Computed values

HfNiSi2 in P4/nmm / GGA-PBEsol / enthalpy of formation -0.71 eV per atom